formula & symmetry & theory & remark & result & experiment \\
\hline
ZrCu2Se2S & C2/m, No. 12 & r²SCAN & - & distance to the next valence band 0.08 eV & - \\
AgCd(SO4)2 & C2/m & r2SCAN shifted to the HSE06 gap & - & refractive index at long wavelengths 2.00; electronic permittivity 4.00; refractive index at 589 nm 2.13; birefringence at long wavelengths 0.347; birefringence at 589 nm 1.548; onset of direct absorption at 1 per μm 1.79 eV & - \\
Sn2AgCuBa & I-4m2, No. 119 & r²SCAN & - & mean Bader basin volume (Ba) 27.6 Å³; mean Bader basin volume (Cu) 19.2 Å³; mean Bader basin volume (Ag) 23.4 Å³; mean Bader basin volume (Sn) 28.9 Å³ & - \\
Pt12Rh3Ni & P4/mmm, No. 123 & r²SCAN & - & plasma frequency 5.98 eV; rms Fermi velocity 3.96 ×10⁵ m/s; resistivity times mean free path 6.42 ×10⁻¹⁶ Ω m²; lowest plasma frequency 5.26 eV; highest plasma frequency 6.30 eV; resistivity times mean free path along best axis 5.78 ×10⁻¹⁶ Ω m² & - \\
In2Pt3Ge & Cmcm, No. 63 & r²SCAN & - & states at Fermi level with spin-orbit coupling 0.33 per eV per atom & - \\
Fr2Rh3S4 & Fmmm & r2SCAN+rVV10 & - & energy of formation -0.82 eV per atom & - \\
Au9Pd3La & C2/m, No. 12 & r²SCAN & - & states at the Fermi level per eV per atom of its element (La 5d) 0.35; states at the Fermi level per eV per atom of its element (La 4f) 0.056; states at the Fermi level per eV per atom of its element (Pd 4d) 0.32; states at the Fermi level per eV per atom of its element (Au 5d) 0.083 & - \\
C22H20B2F8N4 & P-1, No. 2 & r2SCAN+rVV10 & - & mean electron mass 2.20 electron masses & - \\
Cs3I2Cl & P-3m1, No. 164 & r2SCAN+rVV10 & - & mean Bader basin volume (Cs) 41.5 Å³; mean Bader basin volume (I) 63.1 Å³; mean Bader basin volume (Cl) 41.1 Å³ & - \\
BiSn3Pt4Ba2 & P-4m2, No. 115 & r²SCAN & - & electrons per atom (filled shells, Ba 5p) 6.0; band centre from the Fermi level (filled shells, Ba 5p) -13.57 eV; electrons per atom (filled shells, Pt 5d) 9.2; band centre from the Fermi level (filled shells, Pt 5d) -3.21 eV; electrons per atom (filled shells, Sn 5s) 1.6; band centre from the Fermi level (filled shells, Sn 5s) -7.57 eV & - \\
MnCaBa2N4 & Pbca, No. 61 & r²SCAN & - & site moments (Mn) 0.79 μB & - \\
Al4Ga3CuBa2 & P-4m2, No. 115 & r²SCAN & - & density 4.92 g/cm³ & - \\
ZrInMnF7 & Cmcm, No. 63 & r2SCAN+U & - & bulk modulus 69 GPa & - \\
ScAuSrS3 & Pnma, No. 62 & r²SCAN & - & electron density of states mass 0.75 m_e; effective density of conduction states at 300 K 1.6e+19 per cm³; distance to the next conduction band 0.27 eV; hole mass 1.0 m_e; hole density of states mass 1.6 m_e; effective density of valence states at 300 K 5e+19 per cm³ & - \\
C8H6ClNO3 & P43, No. 78 & HSE06 & - & computed band gap 5.16 eV & - \\
RbK2Bi & Fm-3m & r2SCAN+rVV10 & - & electron density of states mass 0.11 m_e; effective density of conduction states at 300 K 9.6e+17 per cm³; distance to the next conduction band 2.02 eV; hole mass 2.4 m_e; hole density of states mass 7.2 m_e; effective density of valence states at 300 K 4.8e+20 per cm³ & - \\
Cs2TaI4Cl2 & C2/m & r2SCAN+rVV10 & - & field gradient Vzz (Cs) -2.06 ×10²¹ V/m²; field gradient's asymmetry (Cs) 0.12; quadrupole coupling size (Cs) 0.171 MHz; highest NQR line (Cs) 0.037 MHz; field gradient Vzz (Ta) -5.62 ×10²¹ V/m²; field gradient's asymmetry (Ta) 0.15 & - \\
Zr4InBi2 & I-42d & r²SCAN & - & states at Fermi level with spin-orbit coupling 0.83 per eV per atom & - \\
Ga3CoLa8 & P63mc, No. 186 & r²SCAN & - & electrons per atom (filled shells, Ga 4s) 1.2; band centre from the Fermi level (filled shells, Ga 4s) -5.88 eV; electrons per atom (filled shells, Ga 4p) 2.2; band centre from the Fermi level (filled shells, Ga 4p) -1.38 eV & - \\
CoY6Br10 & P-1, No. 2 & r2SCAN+rVV10 & - & electron density of states mass 11 m_e; effective density of conduction states at 300 K 8.6e+20 per cm³; distance to the next conduction band of its spin 0.48 eV; hole mass 3.4 m_e; hole density of states mass 2.8 m_e; effective density of valence states at 300 K 1.2e+20 per cm³ & - \\
In2Ag4La3 & C2/m, No. 12 & r²SCAN & - & mean Bader charge (La) 1.43 e; mean Bader charge (Ag) -0.82 e; mean Bader charge (In) -0.51 e & - \\
ordered K2Cd0.5Zn0.5Ge & C2/m, No. 12 & r²SCAN & - & volume 32.3 Å³ per atom & - \\
Cu3PdY2Ge4 & P-4m2, No. 115 & r²SCAN & metallic, and in good metals electrons carry most of the heat & bulk over shear modulus 3.16; longitudinal sound speed 4.64 km/s; transverse sound speed 2.19 km/s; mean sound speed 2.47 km/s; Debye temperature 285 K; minimum lattice thermal conductivity 0.75 W/(m K) & - \\
barium monoselenide & R3m, No. 160 & r2SCAN+rVV10 shifted to the HSE06 gap & - & refractive index at 589 nm (across c) 2.29; refractive index at 589 nm (along c) 2.38 & BaSe (Fm-3m): refractive index 2.23 (at 675 nm); BaSe (cubic, Fm-3m): refractive index 2.268 (at 589 nm, 298 K) \\